Simulation summary

one-shot HSE06 on r2SCAN+rVV10 orbitals and geometries run on bulk body-centred tetragonal (P42/mnm) AlN (remark: not checked against measurements) finished: energy relative to the bulk wurtzite (P63mc) phase = 66.6 meV per cation